First-principles data

At the r2SCAN+rVV10 level, the Ni(111) (Fm-3m)/MgBr2(0001) (P-3m1) interface shows a shortest distance across the interface of 2.87 angstrom and an interface dipole Δ of 1.29 eV.
According to r2SCAN+rVV10, the Al(111) (Fm-3m)/MgSiN2(100) (Pna2_1) interface has a shortest distance across the interface of 1.89 angstrom and an interface dipole Δ of 0.649 eV.
At the r2SCAN+rVV10 level, P63/mmc Ru(10-10) on Fm-3m LiF(100) shows a shortest distance across the interface of 2.42 angstrom and an interface dipole Δ of 1.76 eV.
According to r2SCAN+rVV10, the Ni3C(01-12) (R-3c)/TiO2(100) (P4_2/mnm) interface has a shortest distance across the interface of 1.84 angstrom and an interface dipole Δ of -0.859 eV.
According to r2SCAN+rVV10, the TiSb2(110) (I4/mcm)/ZrSiO4(110) (I4_1/amd) interface has a shortest distance across the interface of 2.01 angstrom and an interface dipole Δ of 0.145 eV.
According to r2SCAN+rVV10, the Ag2F(01-11) (P-3m1)/MgBr2(0001) (P-3m1) interface has a shortest distance across the interface of 3.07 angstrom and an interface dipole Δ of 0.728 eV.
According to r2SCAN+rVV10, the YZn(100) (Pm-3m)/Cu2CdSnS4(001) (I-42m) interface has a shortest distance across the interface of 2.58 angstrom and an interface dipole Δ of -1.34 eV.
According to r2SCAN+rVV10, the MgO(100) (Fm-3m)/C(110) (Fd-3m) interface, coincidence cell 4 has a shortest distance across the interface of 2.74 angstrom.
At the r2SCAN+rVV10 level, Im-3m Cs(100) on Pm-3m RbCaF3(100) shows a shortest distance across the interface of 3.17 angstrom and an interface dipole Δ of 1.19 eV.
At the r2SCAN+rVV10 level, the MnAs(10-10) (P6_3/mmc)/CaS(100) (Fm-3m) interface shows a shortest distance across the interface of 2.95 angstrom and an interface dipole Δ of 0.853 eV.
At the r2SCAN+rVV10 level, the W(110) (Im-3m)/CaO(100) (Fm-3m) interface, coincidence cell 2 shows a shortest distance across the interface of 1.96 angstrom and an interface dipole Δ of 3.24 eV.
At the r2SCAN+rVV10 level, Pm-3m Pd3Sn(110) on F-43m BAs(110) shows a shortest distance across the interface of 2.11 angstrom and an interface dipole Δ of -0.742 eV.
At the r2SCAN+rVV10 level, the Zr3GeO8(101) (I-42m)/SrSi6N8(110) (Imm2) interface shows a shortest distance across the interface of 1.67 angstrom.
According to r2SCAN+rVV10, the Ta2Se3(10-1) (P2_1/m)/SrO(100) (Fm-3m) interface has a shortest distance across the interface of 3.13 angstrom and an interface dipole Δ of 0.779 eV.
According to r2SCAN+rVV10, the ScPt3(100) (Pm-3m)/MgO(100) (Fm-3m) interface has a shortest distance across the interface of 2.58 angstrom and an interface dipole Δ of 1.44 eV.
According to r2SCAN+rVV10, the YB12(110) (Fm-3m)/AlP(110) (F-43m) interface has a shortest distance across the interface of 1.94 angstrom and an interface dipole Δ of -0.943 eV.